Calculated properties

Compound & Symmetry & System & Functional & (0001) out-of-plane strain [%] \\
\hline
rhombohedral graphite (C) & R3̄m & under biaxial strain of +0.75% in the (0001) plane & rev-vdW-DF2 & 0.145 \\
trigonal GeBi₂Sb₂Te₇ & P3̄m1 & under biaxial strain of +1% in the (0001) plane & rev-vdW-DF2 & -1.110 \\
rhombohedral ordered Sn₀.₅Ge₀.₅Se₀.₅Te₀.₅ & R3m & under biaxial strain of +3% in the (0001) plane & PBEsol & -3.105 \\
TiSiC2 & P63mc & -1% biaxial strain in the (0001) plane & PBEsol & 1.019 \\
ilmenite NaSbO3 & R-3 & -1.2% biaxial strain in the (0001) plane & PBE & 0.658 \\
rhombohedral ordered In₀.₅Ga₀.₅AlO₃ & R3 & under biaxial strain of +1.2% in the (0001) plane & PBE & -0.756 \\
trigonal TaWS₃Se & P3m1 & under biaxial strain of -2% in the (0001) plane & PBE+D3(BJ) & 0.598 \\
Ti3VC2N2 & R3m & -4.5% biaxial strain in the (0001) plane & PBEsol & 3.093 \\
rhombohedral PbSnS₃ (lead tin sulfide) & R3m & under biaxial strain of +1.6% in the (0001) plane & rev-vdW-DF2 & -2.969 \\
rhombohedral TiCoNiSi₃ (titanium cobalt nickel silicide) & R3m & under biaxial strain of -2% in the (0001) plane & PBE & 1.819 \\
WVS2Te2 & P3m1 & +1.5% biaxial strain in the (0001) plane & PBE+D3(BJ) & -0.581 \\
trigonal ordered Ga₀.₅Al₀.₅N & P3m1 & under biaxial strain of -2.4% in the (0001) plane & PBE & 1.131 \\
trigonal MoVSSe₃ & P3m1 & under biaxial strain of -1% in the (0001) plane & PBE+D3(BJ) & 0.537 \\
rhombohedral CdMnSe₂ (cadmium manganese selenide) & R3̄m & under biaxial strain of -2.4% in the (0001) plane & PBEsol & 2.471 \\
trigonal ordered WS₀.₂₅Se₁.₇₅ & P3m1 & under biaxial strain of +1.6% in the (0001) plane & rev-vdW-DF2 & -0.719 \\
trigonal Ga₂BAl₃N₆ & P31m & under biaxial strain of +2% in the (0001) plane & PBEsol & -1.020 \\